Within transition-state theory on optB88-vdW//r2SCAN+rVV10, the reaction [C2H3O2]* + MoF6 → F* + [C2H3O2]MoF5 at a full inhibitor layer of acetic acid (bound by AcOH + NH2* → C2H3O2* + NH3; 4.3 per nm²) on NH$_2$/NH-terminated amorphous Si$_3$N$_4$ (4.3 NH$_2$/nm², 4.3 NH/nm²) (cell footprint 1.16 nm², gas pressure set to 10 Pa) (remark: not checked against measurements; from a constrained structure, not a true saddle; its edge-sharing tetrahedra may be unusually reactive; one patch of a glass that a learned potential made; the slab has a lower form; with estimated vibrations) is found to have a log10 of the rate constant of the reaction from the adsorbed state in s⁻¹ (400 °C) of 2.2.